DFT results

| formula | system | method | remark | impurity segregation energy at its preferred segregation site, relative to its preferred site in bulk iridium (negative if bound) [eV] |
|---|---|---|---|---|
| C at the grain boundary of a Σ7 (321)[-111] symmetric tilt bicrystal of fcc Ir | with 1.21 solute atoms per square nanometre | r²SCAN | this method missed its lab check | -1.45 |